Computed values

Cu$_2$CdGeS$_3$Te (Cm) by DFT-PBEsol -> formation energy -0.35 eV atom⁻¹
Ta2NbSbO10 (Pm), +4.5% biaxial strain in the (010) plane, other dimensions held by DFT-PBEsol -> average distance from each atom to its closest neighbor 1.881 angstrom, shortest center-to-vertex distance in the Nb coordination polyhedron 1.807 angstrom, maximum first-shell bond length around niobium 2.153 angstrom
Fe$_6$GaTl (P4/mmm) by DFT-PBEsol (remark: without LO-TO splitting) -> highest-frequency Γ mode without LO–TO splitting 282 1/cm
MgZn$_5$Te$_6$ (P3m1) by GLLB-SC -> effective mass of electrons 0.12 m_e
ZnCuSn$_2$O$_6$ (R3) by DFT (r2SCAN) -> lattice parameter a 5.303 angstrom, lattice constant c 14.03 angstrom, D$_{calc}$ 6.741 g/cm³, average distance from each atom to its closest neighbor 2.039 angstrom
In$_2$Al$_3$As$_3$Sb$_2$ (Imm2), biaxial ε$_∥$ = +1.5%, (001) plane by DFT (r2SCAN) -> computed electronic band gap 0.75 eV
Sc$_2$GeTe (P3m1), ordered P3m1 structure with 38% unlike-atom pairs by DFT-PBEsol -> average volume per atom 22.9 Å^3/atom
Ni3AgSn2Sb (Cm) by hybrid DFT (HSE06) (remark: without LO-TO splitting) -> highest-frequency Γ mode without LO–TO splitting 257 1/cm
C22F14 (C2/m), at 4 GPa by rVV10 -> min. optical phonon freq. at Γ (imag. as negative) 28.68 1/cm
Al$_8$As$_3$Sb$_5$ (R3m), pressurized to 4 GPa by DFT-PBEsol (remark: doubtful) -> effective mass of electrons 0.35 m_e
Mg$_4$Sn$_3$GeAs$_8$ (P1), uniaxially strained by +2% along [001] by DFT (r2SCAN) -> computed electronic band gap 1.01 eV
SrMoFeP$_2$ (I$\bar{4}$m2) by MS-PBEl -> average volume per atom 18.9 Å^3/atom